Formula	Case	Theory	Remark	Result
O vacancy in a stack of orthorhombic Hf0.5Zr0.5O2 between W(001) electrodes with 6.0 more O per nm²	7.5×10¹³ defects/cm² in orthorhombic Hf$_{0.5}$Zr$_{0.5}$O$_2$, on sites bonded to 2 Hf and 1 Zr, 3.9 Å from the electrode's outermost atomic layer at interface 2	HSE06	one site in one model; includes a wider rearrangement of the stack; not checked against measurements	defect formation energy, E$_F$ set by the metal electrode, μ from the total energy of the O$_2$ molecule 3.99 eV; O scavenging energy, site to electrode interstitial (negative if favorable) 4.28 eV; ΔE(O: this site → nearer interface), negative if favorable 0.94 eV
Ti on Hf's site in a stack of monoclinic HfO$_2$(010) between TiN(001) electrodes	7-fold O-coordinated site in m-HfO$_2$, 10.6 Å from the electrode's outermost plane at interface 1, 9.4×10¹³ cm⁻²	r²SCAN	one site in one model; not checked against measurements	formation energy at the electrode's Fermi level (against hcp Ti and hcp Hf) 1.32 eV
interstitial H in a stack of orthorhombic Hf0.5Zr0.5O2 between TiN(111) electrodes with 5.6 more O per nm²	5.6 Å from the electrode's outer plane at interface 1, in the orthorhombic Hf0.5Zr0.5O2, 6.3×10¹³ per cm²	HSE06	one site in one model; run without spin; only one void was searched; not checked against measurements	defect formation energy, E$_F$ set by the metal electrode, μ from the total energy of the H$_2$ molecule -0.08 eV